{"formula": "KLiBeCl4", "sg": "P21/m", "xc": "HSE06", "computed minimum vertical gap between the valence and conduction bands [eV]": 6.64, "computed Eg (with SOC) [eV]": 6.64}
{"formula": "Sr8NiZn2", "sg": "C2/m", "xc": "r2SCAN+rVV10", "μ_Ni [μ_B]": -0.06, "μ_Zn [μ_B]": 0.05}
{"formula": "AcCrPuO6", "sg": "P-31c", "xc": "r2SCAN+U", "mean Bader atomic volume of chromium [Å3]": 7.6, "mean Bader atomic volume of actinium [Å3]": 22.8, "mean Bader atomic volume of plutonium [Å3]": 14.1, "mean Bader atomic volume of oxygen [Å3]": 14.9}
{"formula": "KBiSnI6", "sg": "P312", "xc": "r2SCAN+rVV10", "E_f [eV atom⁻¹]": -0.75}